Computed values

4H-gallium monoselenide / HSE06 with spin-orbit coupling where it matters, at 300 K / HSE06 hole DOS mass: 0.66 m_e
BaCaTi₂O₆ [Pmm2] / HSE06 with spin-orbit coupling where it matters, at 300 K / HSE06 hole DOS mass: 2.65 m_e